{"compound": "CaScZn4", "space_group": "F-43m", "system": "Hg substitutional on Zn (Hg_Zn), 1 out of 16", "method": "HSE12s", "electronic density of states near the Fermi level (within about 0.4 eV) [states/eV per atom]": 0.439}
{"compound": "In2Pd9Y", "space_group": "P4/mmm", "system": "Ni substitutional on Pd (Ni_Pd) (site 4 of 4), 1 out of 18", "method": "r2SCAN+rVV10", "electronic density of states near the Fermi level (within about 0.4 eV) [states/eV per atom]": 0.595, "DOS spin polarization near EF [%]": -12.38, "total spin magnetic moment of the cell [μ_B]": 1.204, "maximum local spin moment [μ_B]": 0.866}
{"compound": "AlFe2Zn", "space_group": "I4/mmm", "method": "SCAN+rVV10", "electronic density of states near the Fermi level (within about 0.4 eV) [states/eV per atom]": 0.540, "DOS spin polarization near EF [%]": -40.28, "maximum local spin moment [μ_B]": 2.590}
{"compound": "MgZn4", "space_group": "C2/m", "system": "Ga substitutional on Zn (Ga_Zn) (site 1 of 2), 1 out of 24", "method": "HSE", "remark": "doubtful", "electronic density of states near the Fermi level (within about 0.4 eV) [states/eV per atom]": 0.270}
{"compound": "CuIr3Zn4", "space_group": "I4/mmm", "system": "Li substitutional on Zn (Li_Zn), Li doping level: 25%", "method": "r²SCAN", "electronic density of states near the Fermi level (within about 0.4 eV) [states/eV per atom]": 0.527}
{"compound": "Sr2TiRuO6", "space_group": "Fm-3m", "system": "neutral Sr vacancy, 40-atom cell", "method": "r2SCAN+D3(BJ)-ATM", "electronic density of states near the Fermi level (within about 0.4 eV) [states/eV per atom]": 0.142, "DOS spin polarization near EF [%]": -90.25, "total spin magnetic moment of the cell [μ_B]": 10, "maximum local spin moment [μ_B]": 1.488}
{"compound": "Ni31Si12", "space_group": "P321", "system": "neutral Si-site vacancy (V_Si) (site 5 of 5), simulation box of 43 atoms", "method": "GGA-PBEsol", "electronic density of states near the Fermi level (within about 0.4 eV) [states/eV per atom]": 0.759}
{"compound": "Sc3C2Sb", "space_group": "P63/mmc", "system": "Hf substituting for Sc (3-fold site), 1 in 18", "method": "r2SCAN-L", "remark": "doubtful: the cells may differ in a second way, such as a distortion that only some of them made, so their differences needn't come from the stated change", "electronic density of states near the Fermi level (within about 0.4 eV) [states/eV per atom]": 0.396}
{"compound": "Sc5Te3", "space_group": "P63/mcm", "system": "Zr substitutional on Sc (Zr_Sc) (8-fold site), Zr doping level: 10%", "method": "GGA-PBEsol", "electronic density of states near the Fermi level (within about 0.4 eV) [states/eV per atom]": 0.821}
{"compound": "La2IrAu3Al4", "space_group": "C222", "method": "r²SCAN", "electronic density of states near the Fermi level (within about 0.4 eV) [states/eV per atom]": 0.530}
{"compound": "Cu2ZnAlSe4", "space_group": "I-42m", "system": "Cd substituting for Al, 1 in 4", "method": "r²SCAN", "electronic density of states near the Fermi level (within about 0.4 eV) [states/eV per atom]": 0.522}
{"compound": "P3W2", "space_group": "C2/m", "method": "GGA-PBEsol", "electronic density of states near the Fermi level (within about 0.4 eV) [states/eV per atom]": 0.359}
{"compound": "RuV7", "space_group": "Im-3m", "method": "HISS", "electronic density of states near the Fermi level (within about 0.4 eV) [states/eV per atom]": 1.034}
{"compound": "As2Np", "space_group": "P4/nmm", "system": "neutral Np self-interstitial (Np_i), simulation box of 24 atoms", "method": "HSE", "electronic density of states near the Fermi level (within about 0.4 eV) [states/eV per atom]": 0.318, "DOS spin polarization near EF [%]": 23.31, "maximum local spin moment [μ_B]": 3.006}
{"compound": "CaFe4Si4Zr", "space_group": "P4/mmm", "method": "HSE", "electronic density of states near the Fermi level (within about 0.4 eV) [states/eV per atom]": 0.284, "DOS spin polarization near EF [%]": -30.11}
{"compound": "Y6Se2S3", "space_group": "P-1", "system": "neutral Se-on-Y antisite (next to 3 S and 3 Se), 33-atom cell", "method": "HSE", "electronic density of states near the Fermi level (within about 0.4 eV) [states/eV per atom]": 0.477}
{"compound": "CuIn3Sr", "space_group": "I4mm", "system": "Ag substitutional on Cu (Ag_Cu), 1 out of 5", "method": "GGA-PBEsol", "electronic density of states near the Fermi level (within about 0.4 eV) [states/eV per atom]": 0.394}
{"compound": "MgLa2Pd2", "space_group": "P4/mbm", "system": "neutral O interstitial, 30-atom cell", "method": "HSE12s", "electronic density of states near the Fermi level (within about 0.4 eV) [states/eV per atom]": 0.572}
{"compound": "TiCoNi2Al4", "space_group": "P4/mmm", "method": "MS0", "electronic density of states near the Fermi level (within about 0.4 eV) [states/eV per atom]": 0.524}
{"compound": "La8Sb3SnTe4", "space_group": "R-3m", "system": "neutral La-site vacancy (V_La) (next to 3 Sb and 3 Te), simulation box of 32 atoms", "method": "DFT-LDA", "electronic density of states near the Fermi level (within about 0.4 eV) [states/eV per atom]": 0.281}
{"compound": "AlIrMgRh", "space_group": "F-43m", "method": "r²SCAN", "remark": "doubtful", "electronic density of states near the Fermi level (within about 0.4 eV) [states/eV per atom]": 0.315}
{"compound": "SrAgO2", "space_group": "P4/mmm", "system": "neutral H interstitial, 32-atom cell", "method": "r2SCAN+D3(BJ)-ATM", "electronic density of states near the Fermi level (within about 0.4 eV) [states/eV per atom]": 0.120}
{"compound": "β-Hg", "space_group": "I4/mmm", "system": "neutral H interstitial, 32-atom cell", "method": "GGA-PBEsol", "remark": "doubtful", "electronic density of states near the Fermi level (within about 0.4 eV) [states/eV per atom]": 0.209}
{"compound": "AuIn4Pd5", "space_group": "P4/mmm", "method": "r2SCAN+D3(BJ)+SOC", "electronic density of states near the Fermi level (within about 0.4 eV) [states/eV per atom]": 0.314}
{"compound": "FeTa3W2", "space_group": "P4/mmm", "system": "neutral Fe on the Ta site (Fe_Ta) (8-fold site), simulation box of 24 atoms", "method": "vdW-DF-cx", "electronic density of states near the Fermi level (within about 0.4 eV) [states/eV per atom]": 0.743, "DOS spin polarization near EF [%]": 23.80, "total spin magnetic moment of the cell [μ_B]": 3.615, "maximum local spin moment [μ_B]": 1.566}
{"compound": "Al3Pt2", "space_group": "P-3m1", "system": "Si substitutional on Pt (Si_Pt), 1 out of 18", "method": "GGA-PBEsol", "electronic density of states near the Fermi level (within about 0.4 eV) [states/eV per atom]": 0.180}
{"compound": "MoNbP3Ta", "space_group": "Cm", "system": "neutral Mo-site vacancy (V_Mo), simulation box of 36 atoms", "method": "r2SCAN+SOC", "electronic density of states near the Fermi level (within about 0.4 eV) [states/eV per atom]": 0.339}
{"compound": "A15 Cr3Ir", "system": "Sn substitutional on Ir (Sn_Ir), Sn doping level: 12.5%", "method": "MS1", "electronic density of states near the Fermi level (within about 0.4 eV) [states/eV per atom]": 1.172}
{"compound": "Cu2Ge4La3Pt2", "space_group": "Immm", "system": "neutral La-site vacancy (V_La) (14-fold site), simulation box of 33 atoms", "method": "r2SCAN+SOC", "electronic density of states near the Fermi level (within about 0.4 eV) [states/eV per atom]": 0.575}
{"compound": "NbOZr3", "space_group": "Pm-3m", "system": "C substitutional on O (C_O), 1 out of 8", "method": "GGA-PBEsol", "electronic density of states near the Fermi level (within about 0.4 eV) [states/eV per atom]": 0.802}
{"compound": "Sr2AuZn4Sn3", "space_group": "C222", "system": "Cd substituting for Zn (site 2 of 3), 1 in 12", "method": "rev-vdW-DF2", "electronic density of states near the Fermi level (within about 0.4 eV) [states/eV per atom]": 0.329}
{"compound": "Al3Hf3Pd2", "space_group": "P-62m", "method": "mBEEF", "electronic density of states near the Fermi level (within about 0.4 eV) [states/eV per atom]": 0.545}